Calculated properties

hydroxylated m-HfO2(-111) (terminal OH: 2.3 nm⁻², bridging OH: 2.3 nm⁻²) with 3.1 nm⁻² Cl replacing OH, recoil ejection of Hf from the surface, 0 K, 1.31 nm² cell, Hf kicked outward along the normal, 5 Hf-O and 2 Hf-Cl bonds to the surface, 1.83 Å below the topmost atom
functional: r2SCAN molecular dynamics
remark: not checked against measurements
outward kinetic energy left to the HfCl2O once it has escaped (estimated after a recoil of 20.13 eV): 0.64 eV
outward kinetic energy left to the HfCl2O once it has escaped (estimated after a recoil of 22.06 eV): 3.50 eV
outward kinetic energy left to the HfCl2O once it has escaped (estimated after a recoil of 34.59 eV): 13.16 eV